Boltzmann equation in r²SCAN predicts that Zr₃SnO₈ in P4̄3m, no. 215 has an off-diagonal share of the lattice thermal conductivity at 300 K from r2SCAN Boltzmann transport of 16.39 %, a highest-to-lowest directional ratio of lattice thermal conductivity κl at 300 K obtained by solving the BTE with r2SCAN force constants of 1.00, a lattice contribution to the thermal conductivity along the least conducting axis at 300 K, calculated by solving the BTE with the r²SCAN functional of 4.09 W/m·K, a mean relative phonon linewidth at 300 K (BTE, r2SCAN) of 3.53 %, a r2SCAN BTE lattice thermal conductivity at 300 K, averaged over x, y and z of 4.09 W/m·K and a direction-averaged κL (r2SCAN, 300 K, 20 nm grains) of 2.99 W/m·K. Boltzmann equation in r²SCAN gives Zn₂PN₃ in Cmc2₁, no. 36 an off-diagonal share of the lattice thermal conductivity at 300 K from r2SCAN Boltzmann transport of 0.64 %, a highest-to-lowest directional ratio of lattice thermal conductivity κl at 300 K obtained by solving the BTE with r2SCAN force constants of 1.25, a lattice contribution to the thermal conductivity along the least conducting axis at 300 K, calculated by solving the BTE with the r²SCAN functional of 26.88 W/m·K, a mean relative phonon linewidth at 300 K (BTE, r2SCAN) of 1.06 % and a κl,avg at T = 300 K (r²SCAN) of 30.07 W/m·K.